crystal, symmetry, system, functional, calculated bandgap energy [eV], experimental value
magnesium tin bromide (Mg2SnBr6), -, 2D form, HSE06@PBE, 3.76, -
W2O3Se3, Cmm2, 2 GPa, HSEsol, 0.00, -
hexagonal chromium disilicide, -, +2.4% axial strain along [0001] at fixed cross-section, rSCAN, 0.57, unstrained CrSi2 (P6222): band gap = 0.3 eV (approximate)
Mn-Fe-Ni compound MnFe2Ni3, C2/m, -1.5% (100) biaxial strain, DFT (PBEsol), 0.00, -